First-principles data

compound  space group  system  functional  substitution energy [eV]
double perovskite Ba2MgUO6  -  K substitutional on Ba, sublattice concentration 1/8  LDA+SOC  3.88
Cu3 Ni1 Te4  P-43m, No. 215  I substitutional on Te, sublattice concentration 1/16  PET-MAD-S 1.6 (machine-learned potential)  -0.13